* hexagonal Co4PtNi (11-20) surface [P6/mmm, no. 191], 6.0 Å film: DFT-HSE06 (remark: doubtful: the cells may be in different spin or electronic states, so their differences needn't come from the stated change) vacuum work function 4.7 eV
* FeIr5 [Cm], (010) surface, 6.8 Å film: DFT-PBEsol vacuum work function 4.9 eV
* AgCu [Cmmm], (001) surface, 12.4 Å film: DFT (LDA) vacuum work function 4.3 eV
* orthorhombic YRh2Bi2 (010) surface [Pmmn, no. 59], 4.7 Å film: DFT-PBEsol vacuum work function 3.6 eV
* Zr4GaPN2 [P-6m2], (11-20) surface, 8.3 Å film: DFT-r2SCAN vacuum work function 3.1 eV
* tetragonal Ta4GaB (101) surface [P4/mcc, no. 124], 9.6 Å film: DFT-HSE06 vacuum work function 3.8 eV
* ZrAu2 [I4/mmm], (110) surface, 10.0 Å film: DFT (LDA) vacuum work function 4.5 eV
* LaNiO3 [C2/c], (010) surface, 10.9 Å film: DFT-PBEsol vacuum work function 5.5 eV
* Ta3Mo [I4/mmm], (100) surface, 11.5 Å film: MVS vacuum work function 4.9 eV
* Nb7Rh6 [R-3m], (10-11) surface, 13.3 Å film: DFT-r2SCAN vacuum work function 4.2 eV
* orthorhombic AuGa (110) surface [Pnma, no. 62], 9.3 Å film: DFT (LDA) vacuum work function 4.6 eV
* orthorhombic V5Au (100) surface [Cmmm, no. 65], 6.5 Å film: DFT-r2SCAN vacuum work function 4.8 eV
* Rh [Fm-3m], (001) surface, 9.4 Å film: optB88-vdW vacuum work function 5.4 eV [measured: Rh (fcc, Fm-3m): work function = 4.8 eV (photoelectric)]
* tetragonal MnCoSe2 [P-4m2, no. 115], sheet, 1 layer: r2SCAN+rVV10 (remark: doubtful) vacuum work function 5.3 eV
* CaNi4Si6 [I-42m], (001) surface, 8.4 Å film: DFT (LDA) vacuum work function 4.6 eV
* tetragonal MgTiIrPt (100) surface [I-4m2, no. 119], 4.1 Å film: DFT-r2SCAN vacuum work function 4.2 eV
* Ir2CoZn, (100) film, about 9 Å thick, with Ni for the outermost Co: DFT-PBEsol vacuum work function 5.2 eV
* Y5P4S, (100) film, about 9 Å thick ({310} on the underlying cubic axes), with La for the outermost Y: DFT-r2SCAN vacuum work function 2.7 eV
* tetragonal LaScP (100) surface [I4/mmm, no. 139], 8.3 Å film: r2SCAN+SOC vacuum work function 3.0 eV
* hexagonal ScMnGe (10-10) surface [P-62m, no. 189], 16.9 Å film: DFT-HSE06 (remark: doubtful) vacuum work function 3.3 eV
* hexagonal ordered Hf2CSi0.5Ge0.5 (11-20) surface [P-6m2, no. 187], 6.5 Å film: DFT-PBEsol (remark: doubtful: the cell's symmetry or starting geometry may have kept it from a lower structure) vacuum work function 3.4 eV
* rhombohedral MgHfN2 (10-10) surface [R-3m, no. 166], 4.6 Å film: DFT-PBEsol vacuum work function 3.6 eV
* Ti4In3, (0001) film, about 12 Å thick ({0001} on the underlying hexagonal axes): optB88-vdW vacuum work function 4.1 eV
* BaRh2Zn [R-3m], (11-20) surface, 4.4 Å film: DFT-PBEsol vacuum work function 3.8 eV